Simulation summary

initially clean W(110) with 7.1 O atoms added per nm², recoil ejection of O from the surface, T = 0 K, cell area A = 0.85 nm², outward recoil ⊥ surface, outermost O bound to 3 substrate W atoms; r2SCAN molecular dynamics (remark: this method missed its lab check on differences between elements' cohesive energies); threshold recoil energy 7.54 eV; ratio of the threshold recoil energy to the frozen-atom removal energy 1.02
fluorinated α-Al2O3(0001), with 15.3 bridging F per nm², recoil ejection of O from the surface, O atom 2.07 Å below the topmost atom, with 4 O-Al bonds to the surface, recoil along the outward surface normal, 1.37 nm² cell, 0 K; r2SCAN molecular dynamics (remark: not checked against measurements; it probably has to squeeze past another atom); threshold recoil energy 22.6 eV; ratio of the threshold recoil energy to the frozen-atom removal energy 2.17
(100) face of TiC with no adsorbed species, recoil ejection of C from the surface, T = 0 K, cell area A = 0.75 nm², outward recoil ⊥ surface, outermost C bound to 5 substrate Ti atoms; r2SCAN molecular dynamics (remark: not checked against measurements); threshold recoil energy 9.33 eV; ratio of the threshold recoil energy to the frozen-atom removal energy 1.04
initially clean Cu(110) with 1.4 Cl atoms added per nm², recoil ejection of Cl from the surface, T = 0 K, cell area A = 0.72 nm², outward recoil ⊥ surface, outermost Cl bound to 2 substrate Cu atoms; r2SCAN molecular dynamics (remark: this method missed its lab check on differences between elements' cohesive energies; the fragment may still share charge with the slab where its flight was stopped); threshold recoil energy 3.89 eV; ratio of the threshold recoil energy to the frozen-atom removal energy 1.04
Si(111):H (1 H per top Si) + 5.2 HCl/nm², recoil ejection of Cl from the surface, momentum imparted along the outward normal to the topmost atom, Cl, held to the surface by 1 Cl-Si bond, 1.15 nm² surface cell at 0 K; r2SCAN molecular dynamics (remark: this method missed its lab check on differences between elements' cohesive energies); threshold recoil energy 5.94 eV; ratio of the threshold recoil energy to the frozen-atom removal energy 1.33
initially bare monoclinic HfO2(-111), then modified (O replaced by 2 F: 0.8 per nm²), recoil ejection of HfF from the surface, kick along the outward normal to the group HfF as a whole with ligands that it shared with its neighbours, which has 5 Hf-O, 1 Hf-F and 1 F-Hf bonds to the surface and whose Hf lies 1.23 Å below the highest atom, 1.31 nm² cell at 0 K; r2SCAN molecular dynamics (remark: not checked against measurements; may be off, as the trajectory didn't conserve energy well; it passes close to another atom; the threshold for a recoil of one of its atoms alone could be quite different); threshold recoil energy (at which the Hf leaves as HfF2O) 18.4 eV
(100) face of TiN with no adsorbed species, recoil ejection of Ti from the surface, Ti atom 0.16 Å below the topmost atom, with 5 Ti-N bonds to the surface, recoil along the outward surface normal, 0.71 nm² cell, 0 K; r2SCAN molecular dynamics (remark: not checked against measurements; the free atom's calculated spin isn't the real one's); threshold recoil energy 9.03 eV; ratio of the threshold recoil energy to the frozen-atom removal energy 0.97
fluorinated monoclinic ZrO2(001), with 7.5 bridging F per nm², recoil ejection of F from the surface, T = 0 K, cell area A = 1.07 nm², outward recoil ⊥ surface, outermost F bound to 2 substrate Zr atoms; r2SCAN molecular dynamics (remark: not checked against measurements; the fragment may still share charge with the slab where its flight was stopped); threshold recoil energy 8.03 eV; ratio of the threshold recoil energy to the frozen-atom removal energy 1.14
rearranged form of amorphous Si3N4 with NH2 and NH, then modified (added HCl: 5.2 per nm²), recoil ejection of NH4 from the surface, kick along the outward normal to the group NH4 as a whole, which has no covalent bonds to the surface and whose N lies 1.01 Å below the highest atom, 1.16 nm² cell at 0 K; r2SCAN molecular dynamics (remark: not checked against measurements; it's an ion on the surface but leaves neutral, so this includes moving an electron; a learned potential made the glass; the threshold for a recoil of one of its atoms alone could be quite different); threshold recoil energy 5.75 eV; ratio of the threshold recoil energy to the frozen-atom removal energy 1.06
Si0.5Ge0.5(100), with OH on each dimer's Si and H on its Ge, on alternate sides of the row, recoil ejection of OH from the surface, kick along the outward normal to the group OH as a whole, which has 1 O-Si bond to the surface and whose O lies 0.57 Å below the highest atom, 1.22 nm² cell at 0 K; r2SCAN molecular dynamics (remark: not checked against measurements; the threshold for a recoil of one of its atoms alone could be quite different); threshold recoil energy 5.67 eV; ratio of the threshold recoil energy to the frozen-atom removal energy 1.20
bare α-quartz SiO2(0001), closed by siloxane bridges, recoil ejection of O from the surface, kick 25° from the outward normal at a random open azimuth to the O atom, which has 2 O-Si bonds to the surface and is outermost, 1.44 nm² cell at 0 K; r2SCAN molecular dynamics (remark: not checked against measurements); threshold recoil energy 11.0 eV; ratio of the threshold recoil energy to the frozen-atom removal energy 1.22
bare rutile GeO2(110), recoil ejection of O from the surface, T = 0 K, cell area A = 1.07 nm², outward recoil ⊥ surface, outermost O bound to 2 substrate Ge atoms; r2SCAN molecular dynamics (remark: not checked against measurements); threshold recoil energy 7.09 eV; ratio of the threshold recoil energy to the frozen-atom removal energy 1.09
(110) face of In0.5Ga0.5As with no adsorbed species, recoil ejection of As from the surface, kick along the outward normal to the As atom, which has 2 As-In and 1 As-Ga bonds to the surface and is outermost, 1.46 nm² cell at 0 K; r2SCAN molecular dynamics (remark: not checked against measurements); threshold recoil energy 6.87 eV; ratio of the threshold recoil energy to the frozen-atom removal energy 1.32
amorphous Si2N2O with 1.7 NH2, 3.4 OH and 3.4 NH per nm², recoil ejection of OH from the surface, whole OH group kicked along the outward surface normal, 1 O–Si bond to the surface, group's O atom 1.02 Å below the topmost atom, 1.18 nm² cell, 0 K; r2SCAN molecular dynamics (remark: not checked against measurements; a learned potential made the glass; the threshold for a recoil of one of its atoms alone could be quite different); threshold recoil energy 7.38 eV; ratio of the threshold recoil energy to the frozen-atom removal energy 1.23